Calculated properties

| crystal | space group | case | functional | remark | result |
|---|---|---|---|---|---|
| Rb3TcH6 | Fm-3m | - | r²SCAN+SOC | doubtful: the gap is so narrow that the bands may be crossed or inverted | calculated smallest direct gap 0.113 eV |
| TiSnPtS₆ | P3m1 | -0.8% isotropic strain within the (0001) plane | DFT-HSE06 | - | calculated smallest direct gap 1.297 eV |
| Li₂SiTe₃ | Imm2 | - | DFT-HSE06 | - | calculated smallest direct gap 0.924 eV |
| LaHfNbO₆ | P312 | - | DFT-HSE06 | - | calculated smallest direct gap 5.508 eV |
| Pb6CdS7 | I4/mmm | -0.5% biaxial strain in the (001) plane | DFT-PBEsol | - | calculated smallest direct gap 0.446 eV |
| Sr2Bi2O7 | C2/m | on the lattice of Ba2Bi2O7 | DFT-HSE06 | - | calculated smallest direct gap 2.383 eV; median energy of optical excitations 7.001 eV |
| C₁₀H₂₀MgO₁₂ | P1̄ | - | HLE17 | - | calculated smallest direct gap 3.632 eV |
| C17H22B10 | P-1 | at 2 GPa | r²SCAN+D3(BJ) | - | calculated smallest direct gap 2.083 eV |
| Mg₃Zn₃S₂Se₄ | P3m1 | - | DFT-HSE06 | - | calculated smallest direct gap 2.847 eV |
| SnHg₃S₄ | P4̄3m | +2% isotropic strain within the (001) plane | GW (G0W0 from r²SCAN) | - | calculated smallest direct gap 1.588 eV |
| vacancy-ordered double perovskite Cs₂TeBr₆ | - | +0.75% uniaxial deformation along [001] | DFT-PBEsol | - | calculated smallest direct gap 2.194 eV |
| C₆H₄S₄ | P2₁/c | pressure: 1.5 GPa | DD-RSH-CAM | - | calculated smallest direct gap 2.740 eV |